DFT results

formula & symmetry & case & method & remark & result \\
\hline
rhodium (Rh) & Fm-3m & Cu randomly substituted for Rh, concentration of 12.0 per 100 host sites & DFT (PBEsol) & - & volumetric mass density 12.3 g/cm^3; (V − V$_{perfect}$)/V$_{perfect}$ at equal number of lattice sites (uncertainty ≥ 0.5 pp) -1.4 % \\
osmium (Os) & P6$_{3}$/mmc & Y_Os at the (0001) I2 stacking fault & PBEsol on r²SCAN geometries & not checked against measurements & segregation energy at the site closest to the fault plane (negative = bound) -1.110 eV \\